Computed values

Task: estimate the r²SCAN result for interstitial F at the Σ3 (111)[1-10] symmetric tilt grain boundary in CsCl-type IrAl (one solute atom per 0.62 nm²) (remark: not checked against measurements; the fracture surfaces are metastable).
Answer: Rice-Wang change in the work of separation per solute atom (negative if embrittling) (solute at its most stable site on either fracture surface) -2.95 eV, change in the work of separation per area (solute at its most stable site on either fracture surface) -0.76 J/m² and free-surface segregation energy from an interstitial site in bulk IrAl (negative if bound) (solute at its most stable site on either fracture surface) -6.01 eV

Q: What does GGA-PBEsol give for Cu at the coincidence interface of Al(111) with Al2-terminated α-Al2O3(0001) (one solute atom per 0.83 nm², matched at 3:1 surface cells, rotated by 30°, Al2O3 strained by 2.8% and 2.8%) (remark: the same calculation in r2SCAN missed its lab check; an idealized interface, with no sites tried inside the Al2O3; the interface's composition is only metastable; the fracture surfaces are metastable; the conductor would break within itself first)?
A: The Rice-Wang change in the work of separation per solute atom (negative if embrittling) (solute on the Al2O3 fracture surface) is 0.52 eV.

Q: What does GGA-PBEsol give for sigma-9 (114)[1-10] symmetric tilt grain boundary in bcc Mo containing Ti (one solute atom per 0.84 nm²) (remark: only its sign in r2SCAN was checked against measurements)?
A: The Rice-Wang change in the work of separation per solute atom (negative if embrittling) (solute at its most stable site on either fracture surface) is 0.05 eV.

Task: estimate the r²SCAN result for bismuth at the Σ9 (221)[1-10] symmetric tilt grain boundary in fcc copper (one solute atom per 0.77 nm²) (remark: only its sign was checked against measurements).
Answer: Rice-Wang change in the work of separation per solute atom (negative if embrittling) (solute at its most stable site on either fracture surface) -2.49 eV and change in the work of separation per area (solute at its most stable site on either fracture surface) -0.52 J/m²

Q: What does RPBE+D4 give for interstitial C at the coincidence interface of Al-terminated θ-CuAl2(001) with two sheets of graphene (one solute atom per 1.08 nm², matched at 3:20 surface cells, rotated by 15°, graphene strained by 3.5% and -0.4%) (remark: the same calculation in r2SCAN missed its lab check; an idealized interface, with no sites tried inside the graphene)?
A: The Rice-Wang change in the work of separation per solute atom (negative if embrittling) (solute on the CuAl2 fracture surface) is 0.02 eV.

Task: estimate the RPBE+D4 result for interstitial H at the coincidence interface of NiAl(110) with two sheets of graphene (one solute atom per 1.04 nm², matched at 9:20 surface cells, rotated by 30°, graphene strained by 0.8% and -1.2%) (remark: the same calculation in r2SCAN missed its lab check; an idealized interface, with no sites tried inside the graphene).
Answer: Rice-Wang change in the work of separation per solute atom (negative if embrittling) (solute on the NiAl fracture surface) -0.02 eV

Task: estimate the RPBE result for interstitial C at the coincidence interface of C54 TiSi2(001) with Ta-terminated WC-type TaN(0001) (one solute atom per 1.38 nm², matched at 7:19 surface cells, rotated by 4.2°, TaN strained by -1.2% and -1.8%, with a the shortest axis and c the longest) (remark: the same calculation in r2SCAN missed its lab check; an idealized interface, with no sites tried inside the TaN; the conductor would break within itself first).
Answer: Rice-Wang change in the work of separation per solute atom (negative if embrittling) (solute on the TaN fracture surface) -0.21 eV

Task: estimate the GGA-PBEsol result for Zr substituting for Al at the Σ9 (221)[1-10] symmetric tilt grain boundary in CsCl-type NiAl (one solute atom per 0.74 nm²) (remark: not checked against measurements; the cut leaves faces that lie above the crystal's plain ones).
Answer: Rice-Wang change in the work of separation per solute atom (negative if embrittling) (solute left where the cleavage finds it) 0.07 eV